{"formula": "BaSr₃Cu₄Sb₄", "sg": "C2/m", "xc": "r2SCAN", "lowest q = 0 optical phonon frequency ν_opt (minus sign if imaginary) [cm-1]": 62.44}
{"formula": "Zr3In2Zn", "sg": "P4/mmm", "xc": "r2SCAN", "bulk resistivity at room temperature [μΩ cm]": 31.3}
{"formula": "YZrIr₂Al", "sg": "I4̄m2", "xc": "BEEF-vdW", "density of states N(E) averaged over approximately E_F ± 0.2 eV [states/eV per atom]": 0.747}
{"formula": "Ba₂Rh₂Si₃Ge₃", "sg": "C2", "case": "uniaxially strained by -0.75% along [001]", "xc": "r2SCAN", "volume per atom [Å3/atom]": 20.3}